Computed values

Task: estimate the ωB97M-V//PBE0-D3(BJ) result for the gas-phase reaction Nb(SiH3)Cl4 → NbCl4 + SiH3 (remark: not checked against measurements).
Answer: bond dissociation enthalpy, ΔH_298 134.5 kJ mol⁻¹, free energy change ΔG for the reaction at 298 K, 1 bar 87 kJ mol⁻¹, free energy change ΔG for the reaction at 500 K, 1 bar 55 kJ mol⁻¹ and free energy change ΔG for the reaction at 700 K, 1 bar 24 kJ mol⁻¹

Q: What does ωB97M-V//PBE0-D3(BJ) give for the gas-phase reaction RhCl(CO)2 → RhCl(CO) + CO (remark: not checked against measurements; unsure, as CCSD(T) disagrees; spin-orbit coupling is treated only roughly)?
A: The bond dissociation enthalpy, ΔH_298 is 166.5 kJ mol⁻¹, the free energy change ΔG for the reaction at 298 K, 1 bar is 124 kJ mol⁻¹, the free energy change ΔG for the reaction at 500 K, 1 bar is 95 kJ mol⁻¹ and the free energy change ΔG for the reaction at 700 K, 1 bar is 67 kJ mol⁻¹.

Q: What does r2SCAN-D4//PBE0-D3(BJ) give for the gas-phase reaction SbCl3(NCMe) → SbCl3 + MeCN (NCMe: acetonitrile) (remark: not checked against measurements; a ligand is only loosely held)?
A: The bond dissociation enthalpy, ΔH_298 is 28.8 kJ mol⁻¹.

Q: What does CCSD(T)//PBE0-D3(BJ) give for the gas-phase reaction ZnCl(OSiH3) → ZnCl + OSiH3 (remark: not checked against measurements)?
A: The bond dissociation enthalpy, ΔH_298 is 446.9 kJ mol⁻¹.

Q: What does ωB97M(2)//PBE0-D3(BJ) give for the gas-phase reaction Ti(NH2)(OMe)3 → Ti(OMe)3 + NH2 (remark: not checked against measurements)?
A: The bond dissociation enthalpy, ΔH_298 is 338.6 kJ mol⁻¹.

Q: What does ωB97M-V//PBE0-D3(BJ) give for the gas-phase reaction TeMe(SMe) → TeMe + SMe (remark: not checked against measurements; spin-orbit coupling is treated only roughly)?
A: The bond dissociation enthalpy, ΔH_298 is 203.3 kJ mol⁻¹, the free energy change ΔG for the reaction at 298 K, 1 bar is 161 kJ mol⁻¹, the free energy change ΔG for the reaction at 500 K, 1 bar is 130 kJ mol⁻¹ and the free energy change ΔG for the reaction at 700 K, 1 bar is 100 kJ mol⁻¹.

Task: estimate the ωB97M(2)//PBE0-D3(BJ) result for the gas-phase reaction SOCl2 → SCl2 + O (remark: not checked against measurements).
Answer: bond dissociation enthalpy, ΔH_298 424.4 kJ mol⁻¹

Task: estimate the ωB97M(2)//PBE0-D3(BJ) result for the gas-phase reaction TeMe(OMe) → TeMe + OMe (remark: not checked against measurements; spin-orbit coupling is treated only roughly).
Answer: bond dissociation enthalpy, ΔH_298 214.6 kJ mol⁻¹

Task: estimate the r2SCAN-D4//PBE0-D3(BJ) result for the gas-phase reaction AlMe2(nBu) → AlMe2 + nBu (remark: not checked against measurements).
Answer: bond dissociation enthalpy, ΔH_298 300.8 kJ mol⁻¹

Q: What does CCSD(T)//PBE0-D3(BJ) give for the gas-phase reaction GaMeF2 → GaMeF + F (remark: not checked against measurements)?
A: The bond dissociation enthalpy, ΔH_298 is 539.4 kJ mol⁻¹.

Task: estimate the PBE0-D3(BJ) result for the gas-phase reaction Si(CH2Ph)(OMe)3 → Si(OMe)3 + CH2Ph.
Answer: bond dissociation enthalpy, ΔH_298 337.4 kJ mol⁻¹ and reaction entropy at 298 K and 1 bar 194 J/(mol K)

Task: estimate the ωB97M-V//PBE0-D3(BJ) result for the gas-phase reaction Te(nPr)2 → Te(nPr) + nPr.
Answer: bond dissociation enthalpy, ΔH_298 213.5 kJ mol⁻¹, free energy change ΔG for the reaction at 298 K, 1 bar 155 kJ mol⁻¹, free energy change ΔG for the reaction at 500 K, 1 bar 113 kJ mol⁻¹ and free energy change ΔG for the reaction at 700 K, 1 bar 71 kJ mol⁻¹

Task: estimate the PBE0-D3(BJ) result for the gas-phase reaction BiBr2 → BiBr + Br (remark: not checked against measurements; spin-orbit coupling is treated only roughly).
Answer: bond dissociation enthalpy, ΔH_298 216.6 kJ mol⁻¹ and reaction entropy at 298 K and 1 bar 102 J/(mol K)

Q: What does CCSD(T)//PBE0-D3(BJ) give for the gas-phase reaction SbH2(OiPr) → SbH2 + OiPr (remark: not checked against measurements)?
A: The bond dissociation enthalpy, ΔH_298 is 278.1 kJ mol⁻¹.

Task: estimate the PBE0-D3(BJ) result for the gas-phase reaction AlH2F → AlHF + H (remark: not checked against measurements).
Answer: bond dissociation enthalpy, ΔH_298 332.9 kJ mol⁻¹ and reaction entropy at 298 K and 1 bar 120 J/(mol K)

Q: What does ωB97M(2)//PBE0-D3(BJ) give for the gas-phase reaction Sc(iBu)3 → Sc(iBu)2 + iBu (remark: not checked against measurements)?
A: The bond dissociation enthalpy, ΔH_298 is 299.1 kJ mol⁻¹.

Task: estimate the PBE0-D3(BJ) result for the gas-phase reaction SeCl(NEt2) → SeCl + NEt2 (remark: not checked against measurements).
Answer: bond dissociation enthalpy, ΔH_298 222.3 kJ mol⁻¹ and reaction entropy at 298 K and 1 bar 172 J/(mol K)

Q: What does ωB97M(2)//PBE0-D3(BJ) give for the gas-phase reaction Ru(thd)2 → Ru(thd) + thd (thd: 2,2,6,6-tetramethyl-3,5-heptanedionato) (remark: not checked against measurements; a ground state's spin is unsure)?
A: The bond dissociation enthalpy, ΔH_298 is 463.6 kJ mol⁻¹.

Task: estimate the ωB97M-V//PBE0-D3(BJ) result for the gas-phase reaction AlBr3(AsH3) → AlBr3 + AsH3 (remark: this method missed its lab check).
Answer: bond dissociation enthalpy, ΔH_298 57.2 kJ mol⁻¹, free energy change ΔG for the reaction at 298 K, 1 bar 15 kJ mol⁻¹, free energy change ΔG for the reaction at 500 K, 1 bar -16 kJ mol⁻¹ and free energy change ΔG for the reaction at 700 K, 1 bar -46 kJ mol⁻¹

Q: What does r2SCAN-D4//PBE0-D3(BJ) give for the gas-phase reaction GeEt → Ge + Et?
A: The bond dissociation enthalpy, ΔH_298 is 215.2 kJ mol⁻¹.

Task: estimate the PBE0-D3(BJ) result for the gas-phase reaction MgClI → MgCl + I (remark: not checked against measurements).
Answer: bond dissociation enthalpy, ΔH_298 319.1 kJ mol⁻¹ and reaction entropy at 298 K and 1 bar 120 J/(mol K)

Task: estimate the PBE0-D3(BJ) result for the gas-phase reaction IrCp(CO)(thf) → IrCp(thf) + CO (thf: tetrahydrofuran) (remark: not checked against measurements).
Answer: bond dissociation enthalpy, ΔH_298 289.8 kJ mol⁻¹ and reaction entropy at 298 K and 1 bar 174 J/(mol K)

Task: estimate the CCSD(T)//PBE0-D3(BJ) result for the gas-phase reaction ScCp2(SiMe3) → ScCp2 + SiMe3 (remark: not checked against measurements).
Answer: bond dissociation enthalpy, ΔH_298 237.3 kJ mol⁻¹

Task: estimate the PBE0-D3(BJ) result for the gas-phase reaction GaMe2(NH2) → GaMe2 + NH2 (remark: not checked against measurements).
Answer: bond dissociation enthalpy, ΔH_298 378.4 kJ mol⁻¹ and reaction entropy at 298 K and 1 bar 157 J/(mol K)

Task: estimate the PBE0-D3(BJ) result for the gas-phase reaction AlH2(iPr) → AlH2 + iPr (remark: not checked against measurements).
Answer: bond dissociation enthalpy, ΔH_298 279.3 kJ mol⁻¹ and reaction entropy at 298 K and 1 bar 164 J/(mol K)

Q: What does CCSD(T)//PBE0-D3(BJ) give for the gas-phase reaction Mo(C6H6)(CO)3 → Mo(C6H6)(CO)2 + CO?
A: The bond dissociation enthalpy, ΔH_298 is 209.3 kJ mol⁻¹.

Task: estimate the ωB97M(2)//PBE0-D3(BJ) result for the gas-phase reaction NiCl2(NCMe) → NiCl2 + MeCN (NCMe: acetonitrile) (remark: this method missed its lab check).
Answer: bond dissociation enthalpy, ΔH_298 89.4 kJ mol⁻¹

Task: estimate the PBE0-D3(BJ) result for the gas-phase reaction SnH3(CF3) → SnH2(CF3) + H.
Answer: bond dissociation enthalpy, ΔH_298 306.8 kJ mol⁻¹ and reaction entropy at 298 K and 1 bar 126 J/(mol K)

Q: What does ωB97M(2)//PBE0-D3(BJ) give for the gas-phase reaction Ge(NH2)4 → Ge(NH2)3 + NH2 (remark: not checked against measurements)?
A: The bond dissociation enthalpy, ΔH_298 is 377.4 kJ mol⁻¹.

Q: What does CCSD(T)//PBE0-D3(BJ) give for the gas-phase reaction TiCl3(OiPr) → TiCl3 + OiPr (remark: not checked against measurements)?
A: The bond dissociation enthalpy, ΔH_298 is 422.7 kJ mol⁻¹.

Task: estimate the r2SCAN-D4//PBE0-D3(BJ) result for the gas-phase reaction MoCl5(py) → MoCl5 + pyridine (py: pyridine) (remark: this method missed its lab check).
Answer: bond dissociation enthalpy, ΔH_298 104.9 kJ mol⁻¹

Task: estimate the ωB97M(2)//PBE0-D3(BJ) result for the gas-phase reaction ReO3(OtBu) → ReO3 + OtBu (remark: not checked against measurements).
Answer: bond dissociation enthalpy, ΔH_298 426.6 kJ mol⁻¹